Computed values

| Formula | Symmetry | System | Functional | Remark | Work function Φ [eV] |
|---|---|---|---|---|---|
| LaFe2AsN | Cmcm | (100) surface, 3.8 Å film | BLYP | doubtful | 2.85 |
| trigonal NiCo2Fe3(11-20) | P-3m1 | film thickness 4.0 Å | r2SCAN+rVV10 | - | 4.81 |